With HSE06, we obtain for monoclinic Cs4Sb2O5 (Cm) a volume of 28.0 Å³/atom.